| Compound | System | Theory | Remark | Result |
|---|---|---|---|---|
| pristine β-Ga2O3(010) | Cl atom (in BCl2; bonded to B) of reacted BCl3 (split into BCl2 (on Ga and O) and Cl (on Ga)), coverage 0.73 per nm² | r2SCAN on r2SCAN+rVV10 geometries | the surface is metastable, as it has a lower form; other products may be lower | Bader charge of Cl (ground state) -0.70 e; Bader charge of Cl (with the core hole, counting its charge) 0.05 e; adsorbate's gain of Bader electrons with the core hole (which overstates the charge transfer) 0.19 |
| (110)-oriented InP with a clean surface | etch step *In + *PH2 + HBr(g) → *In-Br + PH3(g) (HBr turning PH2 into PH3; once the site has reacted with 2 HBr), 1.47 nm² cell | HSE06-D3(BJ)//r2SCAN+rVV10 | not checked against measurements; the reference surface relaxed to a lower form | adsorption energy before reaction (negative if bound) -0.42 eV; reaction energy (from the separated reactants to the separated products) -0.57 eV; reaction energy (from the separated reactants to the adsorbed products, before desorption) -1.91 eV |
| thermal ALD of Ni on Ni(111) from Ni(EtCp)2, then chd | doses: 10 Pa for 2 s then 100 Pa for 10 s, with 5 s purges, chd: 1,3-cyclohexadiene | a mean-field microkinetic model on r2SCAN+rVV10//rev-vdW-DF2 (worse than guessing on published processes) | this model missed its lab check; the model has no sink for the precursor's carbon, so any that stays limits growth; self-limited growth, with solid C favoured | net Ni growth per cycle (100 °C) 0.16 atoms/nm² |
| bixbyite Y2O3 | (N_O–Al_Y) defect complex, charge +3, on the Y site with 6 O at 2.25 to 2.33 Å, atom: N with 2 O at 1.48 to 1.51 Å, 1 Al at 1.91 Å and 2 Y at 2.65 to 2.88 Å, part of the defect | HSE06 ΔSCF on r2SCAN geometries | such values missed their lab check | core-level N 1s binding-energy shift (relative to N on O's site at charge -1) 7.72 eV |
| ferroelectric o-phase (Pca21) ZrO2 (001) layer between two grounded W (110) contacts | 8 cation planes thick, bcc W strained to fit the film, abrupt single-domain model, polarization counted from cubic fluorite, with 1/2 O removed for each outermost cation at its top interface, polarized toward the top interface | LDA on r2SCAN+rVV10 geometries | not checked against measurements | shift of the top interface's electron barrier from the stoichiometric interface's -0.53 eV |
| GaMe3 adsorbed on β-Si3N4(0001) with 6.0 Cl and 6.0 NH per nm² | coverage 0.67 per nm², reacted: split into GaC2H6Cl (with Cl from the surface, unbound) and CH3 (on Si), 1 Ga-C bond opened | RPBE-D3//r2SCAN+rVV10 | not checked against measurements; other products may be lower | reactive adsorption energy from the gas (negative if exothermic) -0.96 eV |
| non-crystalline In–Ga–Zn oxide with [In]:[Ga]:[Zn] = 2:1:3 | O atom (of those within 4 Å) whose 1s level changes most at an O vacancy (charge +2) | LAK with a full core hole on r2SCAN geometries | such values missed their lab check; a learned potential made the glass; some sites include a lasting rearrangement of the glass | onset of the O K-edge absorption (where the cross-section reaches 0.25 Mb, with 1 eV broadening, calibrated to ZnO's measured peak, mean over 30 sites) 531.57 eV; onset of the O K-edge absorption (where the cross-section reaches 0.25 Mb, with 1 eV broadening, calibrated to ZnO's measured peak, lowest of 30 sites) 530.75 eV; onset of the O K-edge absorption (where the cross-section reaches 0.25 Mb, with 1 eV broadening, calibrated to ZnO's measured peak, highest of 30 sites) 532.72 eV; scatter (1σ) of the onset of the O K-edge absorption (over 30 sites) 0.44 eV; onset of the O K-edge absorption (where the cross-section reaches 0.25 Mb, with 1 eV broadening, calibrated to ZnO's measured peak, mean over the 3 sites where it's bonded to 3 In and 1 Zn) 531.46 eV; onset of the O K-edge absorption (where the cross-section reaches 0.25 Mb, with 1 eV broadening, calibrated to ZnO's measured peak, mean over the 5 sites where it's bonded to 1 In, 1 Ga and 2 Zn) 531.66 eV |
| Sc at the Mo(110)/TiN(001) coincidence interface | substituting on the most open Mo site, one solute atom per 0.84 nm², matched at 12:10 surface cells, rotated by 26.2°, TiN strained by -1.9% and -4.1% | r2SCAN meta-GGA | not checked against measurements; an idealized interface, with no sites tried inside the TiN | segregation energy from a substitutional site in bulk Mo (negative if bound) -0.69 eV |